First-principles data

amorphous form of InGaZnO₄, O atom (bonded to 1 In, 1 Ga and 2 Zn; 3.07 Å from the defect) at interstitial H (charge +1; as a hydroxyl; nearest metals Ga at 2.4 Å, Zn at 2.4 Å, Zn at 2.5 Å, Zn at 2.8 Å and Ga at 2.9 Å) | HSE06 on r2SCAN geometries (remark: such values missed their lab check; a learned potential made the glass; the sign means little, as η is near 1) | quadrupole coupling C_Q of ¹⁷O: -3.23 MHz